Simulation summary

Ni atom inserted into amorphous La2Hf2O7, midgap Fermi level / r2SCAN+rVV10 on r2SCAN geometries (remark: not checked against measurements; a learned potential made the glass) / equilibrium charge state: 1 e
GaAs (F-43m), interstitial F at the As core of the 30° Shockley partial, Burgers vector 1/6⟨112⟩, line along ⟨110⟩, glide plane (111), core structure: glide set, with its core atoms paired along the line, one defect per 16.0 Å of line / HSE06 on r2SCAN geometries (remark: not checked against measurements) / thermodynamically stable defect charge state at the core, midgap Fermi level: -1 e / ground-state charge of the defect in bulk material away from the dislocation, EF at the middle of the band gap: -1 e / charge transition level ε(+1/-1) in the bulk, relative to the VBM: 0.23 eV
Ir atom inserted into amorphous ZnSnO3, midgap Fermi level / r2SCAN+rVV10 on r2SCAN geometries (remark: not checked against measurements; a learned potential made the glass) / equilibrium charge state: 3 e
interstitial metal atom, Bi, in a-SiN:H with hydrogen concentration of 20 at.%, midgap Fermi level / HSE06 on r2SCAN geometries (remark: not checked against measurements; the glass is a bond-switching model; no lower charge was tried) / equilibrium charge state: 0.00 e
ZnTe (zinc telluride) (F-43m, no. 216), Cd on Zn's site at the Zn core of the 30° Shockley partial, Burgers vector 1/6⟨112⟩, line along ⟨110⟩, glide plane (111), core structure: glide set, unreconstructed, one defect per 17.3 Å of line / HSE06 on r2SCAN geometries (remark: not checked against measurements) / thermodynamically stable defect charge state at the core, midgap Fermi level: 0.00 e / ground-state charge of the defect in bulk material away from the dislocation, EF at the middle of the band gap: 0.00 e
ZnSe (zinc selenide) (F-43m, no. 216), N on Se's site at the Zn core of the 30° Shockley partial, Burgers vector 1/6⟨112⟩, line along ⟨110⟩, glide plane (111), core structure: glide set, unreconstructed, one defect per 16.0 Å of line / HSE06 on r2SCAN geometries (remark: not checked against measurements) / thermodynamically stable defect charge state at the core, midgap Fermi level: -1 e / ground-state charge of the defect in bulk material away from the dislocation, EF at the middle of the band gap: -1 e
InP (indium phosphide) (F-43m, no. 216), Ge on In's site at the P core of the Lomer edge dislocation, Burgers vector 1/2⟨110⟩, line along ⟨110⟩, glide plane (001), core structure: 5/7 ring, one defect per 16.7 Å of line / HSE06 on r2SCAN geometries (remark: not checked against measurements; the crystal between the cell's cores is strongly sheared) / thermodynamically stable defect charge state at the core, midgap Fermi level: 1 e / ground-state charge of the defect in bulk material away from the dislocation, EF at the middle of the band gap: 1 e
ZnS (zinc sulfide) (F-43m, no. 216), S on Zn's site at the S core of the 30° Shockley partial, Burgers vector 1/6⟨112⟩, line along ⟨110⟩, glide plane (111), core structure: glide set, unreconstructed, one defect per 15.2 Å of line / HSE06 on r2SCAN geometries (remark: not checked against measurements) / thermodynamically stable defect charge state at the core, midgap Fermi level: 0.00 e / ground-state charge of the defect in bulk material away from the dislocation, EF at the middle of the band gap: 0.00 e / core-site defect level (+2/0) above bulk Ev: 1.64 eV / core-site defect level (0/-2) above bulk Ev: 2.67 eV / charge transition level ε(+2/+1) in the bulk, relative to the VBM: 0.19 eV / charge transition level ε(+1/0) in the bulk, relative to the VBM: 0.70 eV
GaP (gallium phosphide) (F-43m, no. 216), Zn on Ga's site at the P core of the 30° Shockley partial, Burgers vector 1/6⟨112⟩, line along ⟨110⟩, glide plane (111), core structure: glide set, with its core atoms paired along the line, one defect per 15.4 Å of line / HSE06 on r2SCAN geometries (remark: not checked against measurements) / thermodynamically stable defect charge state at the core, midgap Fermi level: -1 e / ground-state charge of the defect in bulk material away from the dislocation, EF at the middle of the band gap: -1 e
Si (silicon) (Fd-3m, no. 227), S on Si's site at the perfect 60° dislocation, Burgers vector 1/2⟨110⟩, line along ⟨110⟩, glide plane (111), core structure: glide set, with a 5/7 ring and its core atoms paired along the line, one defect per 15.4 Å of line / HSE06 on r2SCAN geometries (remark: not checked against measurements) / thermodynamically stable defect charge state at the core, midgap Fermi level: 0.00 e / ground-state charge of the defect in bulk material away from the dislocation, EF at the middle of the band gap: 1 e / charge transition level ε(+2/+1) in the bulk, relative to the VBM: 0.55 eV / charge transition level ε(+1/0) in the bulk, relative to the VBM: 0.92 eV
Mg atom inserted into amorphous CaMgSi2O6, midgap Fermi level / r2SCAN+rVV10 on r2SCAN geometries (remark: not checked against measurements; a learned potential made the glass) / equilibrium charge state: 2 e
interstitial Ge atom in amorphous SiOC with 9% C and no H, midgap Fermi level / DD-PBE0 on r2SCAN geometries (remark: not checked against measurements; the glass is a bond-switching model; no lower charge was tried) / equilibrium charge state: 0.00 e
SiC (silicon carbide) (F-43m, no. 216), Ti on Si's site at the Si core of the 90° Shockley partial, Burgers vector 1/6⟨112⟩, line along ⟨110⟩, glide plane (111), core structure: glide set, with the double-period reconstruction, one defect per 12.3 Å of line / HSE06 on r2SCAN geometries (remark: not checked against measurements) / thermodynamically stable defect charge state at the core, midgap Fermi level: 0.00 e / ground-state charge of the defect in bulk material away from the dislocation, EF at the middle of the band gap: 0.00 e / core-site defect level (+2/0) above bulk Ev: 1.06 eV
an extra Ca atom in hydrogenated amorphous silicon carbonitride (SiCN:H) with 21% H, Fermi level at mid-gap / PBEsol on r2SCAN geometries (remark: not checked against measurements; the glass is a bond-switching model; no lower charge was tried; the guest binds to a flaw of the glass in some cells; this method may prefer other sites) / equilibrium charge state: 0.00 e
Ge (germanium) (Fd-3m, no. 227), interstitial Pd at the 30° Shockley partial, Burgers vector 1/6⟨112⟩, line along ⟨110⟩, glide plane (111), core structure: glide set, with its core atoms paired along the line, one defect per 16.1 Å of line / HSE06 on r2SCAN geometries (remark: not checked against measurements; an electronic state is unsure) / thermodynamically stable defect charge state at the core, midgap Fermi level: 0.00 e / ground-state charge of the defect in bulk material away from the dislocation, EF at the middle of the band gap: 0.00 e
AlN (aluminum nitride) (P63mc, no. 186), Sn on Al's site at the threading edge (a-type) dislocation, Burgers vector 1/3⟨11-20⟩, line along [0001], glide plane (1-100), core structure: 4 ring, one defect per 10.0 Å of line / HSE06 on r2SCAN geometries (remark: not checked against measurements) / thermodynamically stable defect charge state at the core, midgap Fermi level: -1 e / ground-state charge of the defect in bulk material away from the dislocation, EF at the middle of the band gap: 1 e / core-site defect level (+1/-1) above bulk Ev: 2.78 eV / charge transition level ε(+1/-1) in the bulk, relative to the VBM: 4.50 eV